According to B3LYP-D4/C-PCM with 12 explicit outer waters, the [Ru(C5HF6O2)(H2O)4]2+ cation in aqueous media (octahedral, doublet, ligand bound by 2 carbonyl O; ligand, in any protonation state: hexafluoroacetylacetonate) has a mean bond length from Ru to the ligand's carbonyl O of 2.000 Å, a d_avg(Ru–OH₂) of 2.054 Å, a no. of H-bonds donated to outer H₂O of 8 and a no. of H-bonds accepted from outer H₂O of 2.